r²SCAN run on GeSi5 (space group Pmma), -1.6% uniaxial strain along [010] finished: lattice constant a = 11.63 Å, b lattice parameter = 3.810 Å, unit-cell edge length c = 5.498 Å, ρ = 2.905 g cm⁻³, average nearest-neighbor distance ⟨dNN⟩ = 2.353 Å, minimum first-shell coordination distance d_min of Si = 2.346 Å
GGA-PBEsol run on Ga5AlP4As2 (space group Cm) finished: minimum first-shell coordination distance d_min of As = 2.425 Å, d_max from As to its first coordination shell = 2.444 Å
r²SCAN run on Tl3FeF6 (space group Fm-3m) finished: max. atomic spin moment ms = 4.260 μB
MACE-MPA-0 (machine-learned potential) run on ordered Mg0.75Zn0.25O (space group Cmmm), +1% uniaxial strain along [100] finished: volume = 10 Å^3/atom
GGA-PBE run on sodium chromium oxide (NaCrO2) (space group C2/m) finished: lattice constant a = 5.136 Å, b lattice parameter = 3.018 Å, unit-cell edge length c = 5.652 Å, ρ = 4.266 g cm⁻³, average nearest-neighbor distance ⟨dNN⟩ = 2.112 Å, lattice parameter β (conventional cell) = 108.0 degrees
GGA-PBEsol run on W2MoSi6 (space group C222) finished: G_VRH = 158.6 GPa, Hill-averaged Young's modulus = 386.9 GPa, Poisson's ratio (Hill) = 0.220, longitudinal wave velocity of the polycrystalline aggregate = 7.098 km/s, isotropic aggregate VS = 4.252 km/s, θD from elastic constants = 591.2 K
SevenNet-0 (machine-learned potential) run on CrAlB3 (space group Cm) finished: ΔHf = -0.3 eV per atom
r²SCAN run on TiWN2 (space group R-3m), at 6 GPa finished: volume = 10 Å^3/atom
PET-MAD-S 1.6 (machine-learned potential) run on CdPd2 (space group Fd-3m) finished: longitudinal wave velocity of the polycrystalline aggregate = 3.873 km/s, isotropic aggregate VS = 1.614 km/s, θD from elastic constants = 210.8 K
MEAM (force field) run on L1₁-ordered PtCu, -1% uniaxial strain along [0001] finished: volume = 14 Å^3/atom
GGA-PBEsol run on 8H-zinc monosulfide, at 4 GPa finished: volume change = -4.471 %
GGA-PBEsol run on Nb2SiC (space group P4/mmm), -1% biaxial strain in the (001) plane finished: average DOS within approximately ±0.2 eV of the Fermi level = 0.516 states/eV per atom, mean Fermi velocity ⟨vF⟩ = 5.758 10⁵ m/s, E_strain = 4.753 meV/atom, half-trace of the in-plane stress tensor (compression negative) = -5.716 GPa
MACE-MPA-0 (machine-learned potential) run on LaBiAl2O6 (space group P-3m1) finished: volume = 13 Å^3/atom
DFT-LDA run on CGeSi14 (space group P-42m) finished: calculated direct gap Eg,dir = 0.397 eV
GGA-PBEsol run on ordered HgS0.5Se0.5 (space group Pmc21) finished: lattice constant a = 4.250 Å, b lattice parameter = 7.373 Å, unit-cell edge length c = 6.953 Å, ρ = 7.807 g cm⁻³, average nearest-neighbor distance ⟨dNN⟩ = 2.580 Å
GFN1-xTB (tight binding) run on ordered Si0.5Ge0.5 (space group Pmma) finished: volume = 23 Å^3/atom